Computed values

[PET-OMAD-S (machine-learned potential)] In₆WO₁₂ (space group R-3), uniaxial strain ∥ [0001]: +3.6%: energy relative to the unstrained cell = 8.649 meV/atom, uniaxial stress, positive in tension = 5.987 GPa
[PET-OMat-S (machine-learned potential)] Mn₂FeAs (space group F-43m), biaxially strained by +1% in the (110) plane: energy relative to the unstrained cell = 2.013 meV/atom, mean in-plane stress, positive in tension = 2.757 GPa
[Stillinger-Weber (force field)] Hg₄ZnSeTe₄ (space group I-4m2), (001) plane strained biaxially by +2%, remaining dimensions unchanged: energy relative to the unstrained cell = 7.758 meV/atom, mean in-plane stress, positive in tension = 1.907 GPa
[rigid-ion Morse (force field)] ilmenite NiTiO3 (space group R-3), +2% uniaxial strain along [0001], other dimensions held: energy relative to the unstrained cell = 3.595 meV/atom, uniaxial stress, positive in tension = 5.477 GPa
[PET-MAD-S 1.6+D3(BJ) (machine-learned potential)] corundum-type In₂O₃, uniaxial strain ∥ [1-100]: -4.5%: energy relative to the unstrained cell = 16.86 meV/atom, uniaxial stress, positive in tension = -9.364 GPa
[PET-OMat-S (machine-learned potential)] DyFe₃B₂ (space group P6/mmm), +6.75% [11-20]/[0001] shear strain: energy relative to the unstrained cell = 19.12 meV/atom, shear stress = 8.015 GPa
[r2SCAN+D3(BJ)] delta-GaSe (space group P63mc), -1.2% uniaxial strain along [1-100]: energy relative to the unstrained cell = 1.146 meV/atom, uniaxial stress, positive in tension = -1.164 GPa
[CHGNet 0.3.0 (machine-learned potential)] Ti₃Ru₂Ir (space group I4/mmm), biaxially strained by +1.2% in the (001) plane: energy relative to the unstrained cell = 1.369 meV/atom, mean in-plane stress, positive in tension = 1.226 GPa